Calculated properties

With a tunnelling model on r2SCAN (VASP, relaxed), we obtain for As substituting for Si in plane 3 (site 1, 4 Si neighbors) at the a-Ti0.50Si0.50/Si interface, sample 14 a log base 10 of the area-specific contact resistance in Ω cm² of -9.35. With a tunnelling model on r2SCAN (VASP, relaxed, force limit: 0.01), we obtain for Ga for Ge in plane 2 (site 5, with 3 Ge and 1 Si as neighbours) at a contact of amorphous Ti0.50(Si,Ge)0.50 on Si0.5Ge0.5, wide sample 9 a log base 10 of the area-specific contact resistance in Ω cm² of -9.22. With a tunnelling model on r2SCAN (VASP, relaxed), we obtain for B for Si in plane 2 (site 4, with 1 Ti and 4 Si as neighbours) at a contact of amorphous Ti0.50Si0.50 on Si, sample 7 a log base 10 of the area-specific contact resistance in Ω cm² of -9.08. With a tunnelling model on r2SCAN (VASP, relaxed, spin orbit: False), we obtain for B for Si in plane 3 (site 1, with 4 Si as neighbours) at a contact of amorphous Hf0.50Si0.50 on Si, sample 3 a log base 10 of the area-specific contact resistance in Ω cm² of -9.04. With a tunnelling model on HSE06+SOC, we obtain for Sb substituting for Ge in the amorphous Ti0.50(Si,Ge)0.50 contact film on Si0.5Ge0.5 (site 20 with 7 Ti, 1 Ge and 1 Si neighbors, wide sample 6) a log base 10 of the area-specific contact resistance in Ω cm² of -8.56. With a tunnelling model on r2SCAN (VASP, relaxed), we obtain for C in a void of the film (site 1, with 1 Ti as neighbours) at a contact of amorphous Ti0.50(Si,Ge)0.50 on Si0.5Ge0.5, wide sample 9 a log base 10 of the area-specific contact resistance in Ω cm² of -8.93. Calculations on a-Ti0.50(Si,Ge)0.50/Si0.5Ge0.5 interface model 3 with B_Ge in plane 3 (site 3, first shell of 2 Ge and 2 Si) with a tunnelling model on HSE06+SOC yield a log base 10 of the area-specific contact resistance in Ω cm² of -9.21. With a tunnelling model on r2SCAN (VASP, relaxed), we obtain for a-Ti0.50(Si,Ge)0.50/Si0.5Ge0.5 interface model 10 with Se_Ge in plane 2 (site 2, first shell of 1 Ge and 3 Si) a log base 10 of the area-specific contact resistance in Ω cm² of -9.41. Calculations on S substituting for Si in the film (site 2, 5 Ti and 1 Si neighbors) of the amorphous Ti0.50Si0.50/Si contact (wide sample 8) with a tunnelling model on r2SCAN (VASP, relaxed) yield a log base 10 of the area-specific contact resistance in Ω cm² of -9.11. With a tunnelling model on r2SCAN (VASP, relaxed, spin orbit: False), we obtain for Sb for Si in plane 2 (site 3, with 2 Ti and 4 Si as neighbours) at a contact of amorphous Ti0.50Si0.50 on Si, sample 14 a log base 10 of the area-specific contact resistance in Ω cm² of -9.30. Calculations on the P_Si defect with 1 Ti and 4 Si in its coordination shell at site 5 in plane 1 of the Si/a-Ti0.50Si0.50 junction (wide sample 6) with a tunnelling model on r2SCAN (VASP, relaxed, k points: 3) yield a log base 10 of the area-specific contact resistance in Ω cm² of -9.18. With a tunnelling model on r2SCAN (our DFT code, on VASP's structure), we obtain for the Ga_Si defect at film site 10 of Si/a-Ti0.50Si0.50 interface sample 15 (coordination environment: 6 Ti, 2 Si) a log base 10 of the area-specific contact resistance in Ω cm² of -8.96. Calculations on interstitial Sn in the amorphous film of an a-Ti0.50Si0.50/Si contact (site 1, 1 Ti and 8 Si neighbors, sample 1) with a tunnelling model on HSE06 (VASP, unrelaxed) yield a log base 10 of the area-specific contact resistance in Ω cm² of -9.32. Calculations on P for Ge in the film (site 5, with 3 Ti and 2 Si as neighbours) at a contact of amorphous Ti0.33(Si,Ge)0.67 on Si0.5Ge0.5, sample 3 with a tunnelling model on HSE06+SOC yield a log base 10 of the area-specific contact resistance in Ω cm² of -8.84. With a tunnelling model on r2SCAN (VASP, relaxed), we obtain for Se substituting for Si in plane 3 (site 3, 4 Si neighbors) at the a-Co0.50Si0.50/Si interface, sample 2 a log base 10 of the area-specific contact resistance in Ω cm² of -9.49. Calculations on the amorphous Pt0.50Si0.50 contact to Si with Ga substituted for Si at film site 10 (neighbours: 5 Pt, sample 3) with a tunnelling model on HSE06+SOC yield a log base 10 of the area-specific contact resistance in Ω cm² of -9.17. Calculations on In-doped a-Ti0.50Si0.50/Si contact sample 9 (dopant on Si site 4, layer 3, coordination: 1 Ti + 4 Si) with a tunnelling model on r2SCAN (VASP, relaxed, spin orbit: False) yield a log base 10 of the area-specific contact resistance in Ω cm² of -9.02. With a tunnelling model on r2SCAN (VASP, relaxed), we obtain for Al substituting for Si in plane 2 (site 1, 4 Si neighbors) at the a-Ti0.33Si0.67/Si interface, sample 3 a log base 10 of the area-specific contact resistance in Ω cm² of -9.20. With a tunnelling model on r2SCAN (VASP, relaxed, k points: 3), we obtain for As replacing Ge on the amorphous side of the Ti0.50(Si,Ge)0.50/Si0.5Ge0.5 contact (site 24 of wide sample 6, 7-fold Ti coordination) a log base 10 of the area-specific contact resistance in Ω cm² of -8.84. With a tunnelling model on r2SCAN (our DFT code, unrelaxed), we obtain for S substituting for Si in atomic plane 2 of the interface between amorphous Ti0.50(Si,Ge)0.50 and Si0.5Ge0.5 (site 1, coordinated by 3 Ge and 1 Si, sample 10) a log base 10 of the area-specific contact resistance in Ω cm² of -9.42. Calculations on Sb substituting for Si in plane 3 (site 1, 4 Si neighbors) at the a-Ni0.50Si0.50/Si interface, sample 3 with a tunnelling model on HSE06+SOC yield a log base 10 of the area-specific contact resistance in Ω cm² of -9.34. Calculations on Se for Si in the film (site 5, with 6 Ti and 2 Si as neighbours) at a contact of amorphous Ti0.50Si0.50 on Si, wide sample 4 with a tunnelling model on r2SCAN (VASP, relaxed) yield a log base 10 of the area-specific contact resistance in Ω cm² of -9.33. Calculations on Al substituting for Si in plane 4 (site 1, 4 Si neighbors) at the a-Co0.50Si0.50/Si interface, sample 1 with a tunnelling model on HSE06+SOC yield a log base 10 of the area-specific contact resistance in Ω cm² of -9.34. Calculations on Ga substituting for Si in plane 4 (site 1, 4 Si neighbors) at the a-Co0.50Si0.50/Si interface, sample 2 with a tunnelling model on r2SCAN (our DFT code, unrelaxed) yield a log base 10 of the area-specific contact resistance in Ω cm² of -9.40. Calculations on S substituting for Si in plane 1 (site 1, 4 Si neighbors) at the a-Pt0.50Si0.50/Si interface, sample 1 with a tunnelling model on HSE06+SOC yield a log base 10 of the area-specific contact resistance in Ω cm² of -9.04. Calculations on Sb-doped a-Co0.50Si0.50/Si contact sample 2 (dopant on Si site 3, layer 1, coordination: 4 Co + 2 Si) with a tunnelling model on HSE06 (VASP, unrelaxed) yield a log base 10 of the area-specific contact resistance in Ω cm² of -8.91. With a tunnelling model on r2SCAN (VASP, relaxed, k points: 4, spin orbit: False), we obtain for Sb-doped a-Pt0.50Si0.50/Si contact sample 2 (dopant on Si site 1, layer 1, coordination: 2 Pt + 2 Si) a log base 10 of the area-specific contact resistance in Ω cm² of -8.86. With a tunnelling model on r2SCAN (VASP, relaxed), we obtain for P for Si in plane 2 (site 1, with 4 Si as neighbours) at a contact of amorphous Ni0.50Si0.50 on Si, sample 3 a log base 10 of the area-specific contact resistance in Ω cm² of -9.34. Calculations on S for Ge in plane 2 (site 4, with 1 Ti and 4 Ge as neighbours) at a contact of amorphous Ti0.50Ge0.50 on Ge, sample 2 with a tunnelling model on r2SCAN (VASP, relaxed) yield a log base 10 of the area-specific contact resistance in Ω cm² of -9.51.